Computed values

Task: estimate the r²SCAN result for an ordered alloy with B on 1 of 16 Si sites in Si [Fd-3m] (neutral Si15B cell of symmetry F-43m, in shear on (111) along [11-2], other stresses relaxed) (remark: on a k-mesh that may miss the band edges).
Answer: calculated bandgap Eg under 0% shear deformation (lowest empty minus highest filled level, zero when the guest atom adds free electrons or holes) 0.00 eV, calculated bandgap Eg under 1.4% shear deformation (lowest empty minus highest filled level, zero when the guest atom adds free electrons or holes) 0.00 eV, calculated bandgap Eg under 3.5% shear deformation (lowest empty minus highest filled level, zero when the guest atom adds free electrons or holes) 0.00 eV, calculated bandgap Eg under 7% shear deformation (lowest empty minus highest filled level, zero when the guest atom adds free electrons or holes) 0.00 eV, calculated bandgap Eg under 10.5% shear deformation (lowest empty minus highest filled level, zero when the guest atom adds free electrons or holes) 0.00 eV and calculated bandgap Eg under 14% shear deformation (lowest empty minus highest filled level, zero when the guest atom adds free electrons or holes) 0.00 eV

Task: estimate the r²SCAN result for gallium arsenide [F-43m] ([111] compression with full transverse and shear relaxation) (remark: past the first instability in r2SCAN; on a coarse k-mesh that may miss the band edges).
Answer: Eg at the highest stress reached with r2SCAN 0.00 eV

Task: estimate the HSE06 result for the Σ11 (332)[1-10] symmetric tilt grain boundary in rock-salt MgO (remark: from thin grains and few k-points, so it can be tenths of an eV off; the two grains' band edges are offset, which narrows the gap).
Answer: calculated electronic band gap 4.43 eV, highest filled level measured from the bulk valence band maximum 0.80 eV and lowest unoccupied level relative to the bulk CBM -1.26 eV

Q: What does HSE06 on r2SCAN geometries give for hafnia [P21/c] (baddeleyite, a < b < c, β = 100°, compressive load ∥ [100], other σij = 0) (remark: on a coarse k-mesh that may miss the band edges)?
A: The Eg at the highest stress reached with r2SCAN is 4.94 eV.

Task: estimate the HSE06 on r2SCAN geometries result for lithium tantalate [R3c] (LiNbO3 structure, under uniaxial tensile stress along [10-1-1]) (remark: on a coarse k-mesh that may miss the band edges).
Answer: Eg at the highest stress reached with r2SCAN 5.24 eV

Task: estimate the HSE06 on r2SCAN geometries result for silicon carbide [P63mc] (4H, uniaxial tensile stress along [2-1-10]) (remark: on a coarse k-mesh that may miss the band edges).
Answer: Eg at the highest stress reached with r2SCAN 0.00 eV

Q: What does r²SCAN give for Ge [Fd-3m] (under a constant hydrostatic tension of 2 GPa, in shear on (111) along [11-2], other stresses relaxed, stress and strain counted from the hydrostatic state) (remark: on a coarse k-mesh that may miss the band edges)?
A: The Eg at the highest stress reached with r2SCAN is 0.00 eV.

Q: What does HSE06 on r2SCAN geometries give for silicon nitride [P63/m] (β-Si3N4 type, (0001) biaxial tension with equal in-plane strains, zero stress along the plane normal) (remark: on a coarse k-mesh that may miss the band edges)?
A: The Eg at the highest stress reached with r2SCAN is 2.14 eV.

Task: estimate the r²SCAN result for lithium niobate [R3c] (LiNbO3 structure, under uniaxial tensile stress along [0001]) (remark: on a k-mesh that may miss the band edges; past the first instability in r2SCAN).
Answer: calculated Eg at 12.5% strain in tension 4.00 eV, calculated Eg at 15% strain in tension 4.01 eV, calculated Eg at 17.5% strain in tension 4.04 eV, calculated Eg at 20% strain in tension 4.08 eV, calculated Eg at 22.5% strain in tension 4.13 eV and calculated Eg at 25% strain in tension 4.18 eV

Task: estimate the HSE06 on r2SCAN geometries result for SiO2 [P3121] (α-quartz structure, in biaxial tension in (10-10), equal strains in the plane, free along its normal) (remark: on a coarse k-mesh that may miss the band edges).
Answer: Eg at the highest stress reached with r2SCAN 3.64 eV

Task: estimate the r²SCAN result for brittle cleavage parallel to the (0001) crystallographic plane of aluminum oxide [R-3c] (corundum structure, cleaved between layers 0.48 Å apart, both surfaces Al-terminated) (remark: on a k-mesh that may miss the band edges).
Answer: calculated band gap at a rigid opening of 1.05 Å 3.27 eV, calculated band gap at a rigid opening of 1.4 Å 2.10 eV, calculated band gap at a rigid opening of 1.9 Å 1.07 eV, calculated band gap at a rigid opening of 2.6 Å 0.41 eV and calculated band gap at a rigid opening of 3.6 Å 0.19 eV

Task: estimate the HSE06 result for the Σ17 STGB with boundary plane (223) and tilt axis [1-10] in cubic-diamond C (remark: from thin grains and few k-points, so it can be tenths of an eV off; a lower structure may exist).
Answer: calculated electronic band gap 5.25 eV, highest filled level measured from the bulk valence band maximum -0.27 eV and lowest unoccupied level relative to the bulk CBM -0.38 eV

Task: estimate the r²SCAN result for CeO2 [Fm-3m] (fluorite-type structure, in tension along [110], other stresses relaxed) (remark: on a k-mesh that may miss the band edges).
Answer: calculated Eg at 12.5% strain in tension 2.04 eV

Task: estimate the RPBE on rescaled r2SCAN geometries result for an unsupported nanowire of diameter 0.42 nm with its axis along [100], made of titanium monosilicide [Pnma] (Ti3Si3 per period, 6 atoms in total) (remark: partly reconstructed from the ideal cut).
Answer: calculated band gap energy Eg 0.28 eV

Task: estimate the r²SCAN result for an ordered alloy formed by replacing 1 out of every 8 Al atoms with B in aluminum nitride [P63mc] (wurtzite phase, neutral Al7BN8 cell with P3m1 symmetry, sheared on the (10-10) plane in the [-12-10] direction, all other stresses relaxed to zero) (remark: on a k-mesh that may miss the band edges).
Answer: calculated bandgap Eg under 12.1% shear deformation (lowest empty minus highest filled level, zero when the guest atom adds free electrons or holes) 4.14 eV and calculated bandgap Eg under 12.6% shear deformation (lowest empty minus highest filled level, zero when the guest atom adds free electrons or holes) 4.13 eV

Task: estimate the HSE06 on r2SCAN geometries result for zinc oxide [P63mc] (WZ, (11-20)[0001] shear loading, other σij = 0) (remark: past the first instability in r2SCAN; on a coarse k-mesh that may miss the band edges).
Answer: Eg at the highest stress reached with r2SCAN 2.15 eV

Task: estimate the r²SCAN result for BaTiO3 [P4mm] (tetragonal perovskite structure, in shear on (001) along [010], other stresses relaxed) (remark: in r2SCAN the structure is unstable, or nearly so, even before it's strained; on a k-mesh that may miss the band edges).
Answer: calculated bandgap under a shear strain of 10.5% 2.66 eV, calculated bandgap under a shear strain of 12.2% 2.66 eV, calculated bandgap under a shear strain of 13.1% 2.66 eV, calculated bandgap under a shear strain of 14% 2.66 eV, calculated bandgap under a shear strain of 15.8% 2.68 eV and calculated bandgap under a shear strain of 17.5% 2.71 eV

Q: What does HSE06 give for the (401)[010] symmetric tilt grain boundary in rutile TiO2 (remark: from thin grains and few k-points, so it can be tenths of an eV off; the two grains' band edges are offset, which narrows the gap; may depend on the cell's size; a lower structure may exist; the boundary is a wide layer)?
A: The calculated electronic band gap is 3.48 eV, the highest filled level measured from the bulk valence band maximum is -0.23 eV and the lowest unoccupied level relative to the bulk CBM is 0.11 eV.

Q: What does r²SCAN give for gallium(III) oxide [C2/m] (β-gallia type, b < c < a setting, β = 104°, biaxially strained with εxx = εyy ≥ 0 and σzz = 0, z normal to (010)) (remark: on a k-mesh that may miss the band edges; past the first instability in r2SCAN)?
A: The calculated energy gap Eg at biaxial strain ε = 14% is 1.04 eV and the calculated energy gap Eg at biaxial strain ε = 16% is 0.78 eV.

Task: estimate the r²SCAN result for the (301)[010] symmetrical tilt grain boundary in SnO2 with the rutile structure (remark: from thin grains and few k-points, so it can be tenths of an eV off).
Answer: calculated electronic band gap 1.83 eV